| crystal | functional | remark | substitutional carbon energy relative to the most stable carbon state there [eV] | relative stability of the C interstitial (energy above the lowest-energy C state there) [eV] |
|---|---|---|---|---|
| grain boundary diffusion of C along the Σ3(111)[1-10] symmetric tilt boundary of fcc Cu | PBEsol | the same calculation in r2SCAN missed its lab check | 1.14 | 0.00 |